DFT results

Eu2(CN2)F2 [P-3m1] | r2SCAN shifted to the HSE06 gap | static refractive index n(0): 1.89 | high-frequency dielectric constant: 3.56 | index of refraction n for 589 nm light: 2.04 | zero-frequency electronic birefringence Δn(0): 0.243 | Δn at 589 nm: 0.261 | E_onset (direct absorption, α = 1/μm): 2.32 eV
CaPd8Al4 [I4/mmm] | r²SCAN | Pd 4d electron count per atom (filled states): 9.4 | occupied Pd 4d band center relative to the Fermi level: -3.16 eV | Al 3p electron count per atom (filled states): 2.2 | occupied Al 3p band center relative to the Fermi level: -3.81 eV
CoPuO4 [Cmmm] | r2SCAN+U | cell volume per atom: 12 Å^3/atom
La2AgSi2 [C2/m] | r²SCAN | 44 component of the elastic stiffness tensor in Voigt notation: 49.6 GPa | 55 component of the elastic stiffness tensor in Voigt notation: 36.9 GPa | 66 component of the elastic stiffness tensor in Voigt notation: 42.6 GPa | 15 component of the elastic stiffness tensor in Voigt notation: -9.6 GPa | 25 component of the elastic stiffness tensor in Voigt notation: -0.9 GPa | 35 component of the elastic stiffness tensor in Voigt notation: -15.7 GPa
manganese diboride (MnB2) [Pmmn] | r²SCAN | net spin moment: 0.0 Bohr magnetons per atom; vs expt.: MnB2 (AlB2 type, P6/mmm): saturation moment per atom 0.0833 μB (bulk magnetic measurements)
Li6BrCl5 [C2/m] | r²SCAN | ΔEf: -2.0 eV atom⁻¹
IrPdAs [P4/nmm] | r²SCAN | Bader volume averaged over Ir sites: 16.3 Å3 | Bader volume averaged over Pd sites: 17.3 Å3 | Bader volume averaged over As sites: 14.2 Å3
ScZr2Ni3Al3 [Amm2] | r²SCAN | calculated energy band gap: 0.0 eV
In2HfTeO8 [Cmmm] | HSE | calculated lowest direct bandgap: 3.06 eV | calculated band gap with SOC: 3.01 eV | calculated direct band gap with SOC: 3.07 eV
Gd2Mo2O7 [I41/a] | r2SCAN+U | Gd 5d electron count per atom (filled states): 1.1 | Gd 5d-band center vs. VBM (occupied states): -4.52 eV | Gd 4f electron count per atom (filled states): 7.1 | Gd 4f-band center vs. VBM (occupied states): -4.16 eV | Mo 4d electron count per atom (filled states): 3.7 | Mo 4d-band center vs. VBM (occupied states): -3.95 eV
CaMg3Pd [Cmmm] | r²SCAN | resistivity × MFP, worst axis: 15.4 ×10⁻¹⁶ Ω m²
BaMgFeF7 [P21/c] | r2SCAN+U | distance to the convex hull: 3 meV atom⁻¹ | calculated density: 4.46 g/cc
tetralithium orthosilicate (Li4SiO4) [Cmcm] | r2SCAN shifted to the HSE06 gap | E_onset (direct absorption, α = 1/μm): 7.68 eV | calculated offset of the absorption onset above the band gap: 0.33 eV | E_onset (direct absorption, α = 10/μm): 8.39 eV | absorption coefficient at 589 nm from direct transitions: 0.00 per μm | limiting efficiency of a 0.5-micrometre-thick solar cell based on the direct absorption spectrum: 0.0 %
Ba3PtBi3 [C2/m] | r2SCAN+rVV10 | dNN(Pt–Bi): 2.76 Å | dNN(Bi–Bi): 3.02 Å | dNN(Ba–Bi): 3.45 Å
C9H21Cl2N3OPt [P-1] | r2SCAN+rVV10 shifted to the HSE06 gap | static refractive index n(0): 1.69 | high-frequency dielectric constant: 2.85 | index of refraction n for 589 nm light: 1.71 | zero-frequency electronic birefringence Δn(0): 0.097 | Δn at 589 nm: 0.104 | Abbe number: 44
C13H10F3N3O2 [P-1] | r2SCAN+rVV10 shifted to the HSE06 gap | static refractive index n(0): 1.85 | high-frequency dielectric constant: 3.41 | index of refraction n for 589 nm light: 1.96 | zero-frequency electronic birefringence Δn(0): 0.680 | Δn at 589 nm: 0.880 | E_onset (direct absorption, α = 1/μm): 3.29 eV